crystal	case	functional	remark	shortest N–Ti bond length [Å]	maximum N–Ti bond length [Å]	N–N bond distance to the adsorbed species [Å]
bare TiN(100)	surface N atom (bonded to 5 Ti, and to N of the adsorbate; level with the adsorbate-free surface's top heavy atom) beside reacted NF3 (split into N (on N and Ti) and 3 × F (on Ti)), coverage 0.86 per nm²	r2SCAN+rVV10	other products may be lower	2.12	2.20	1.40